Computed values

amorphous InGaZnO$_4$ quenched at 270 K/ps, H atom (of a hydroxyl; nearest O at 0.972 and 2.10 Å; its O has Zn at 2.04 Å (which has 5 O), In at 2.22 Å (6 O)) at interstitial H (charge +1; as a hydroxyl; nearest metals Zn at 2.5 Å, Ga at 2.6 Å, In at 2.6 Å, Zn at 2.9 Å and In at 3.1 Å) | LAK on r2SCAN geometries (remark: such values missed their lab check, which had only other elements; a learned potential made the glass) | NQCC C_Q for ²H 0.279 MHz | asymmetry η$_Q$ of the quadrupole coupling tensor 0.04